| compound | symmetry | method | remark | result |
|---|---|---|---|---|
| NbAg2 | Immm | r²SCAN | without LO-TO splitting | highest-frequency Γ mode without LO–TO splitting 174 cm^-1 |
| WMo2VO8 | P2/m | GGA-PBEsol | - | heat of formation -2.12 eV/atom |
| TeSe3O8 | Pm | r²SCAN+D3(BJ) | - | lattice constant a 4.497 angstrom; cell length b 5.128 angstrom; c-axis lattice parameter 7.414 angstrom; crystal density 4.783 g/cm^3; mean NN distance 1.721 angstrom; ∠(a, c) of the conventional cell 90.59 deg |
| Cs2RbSbF6 | I4/m | GGA-PBEsol | - | directional harmonic mean hole mass ⟨1/m_h*⟩⁻¹ 2.095 m0 |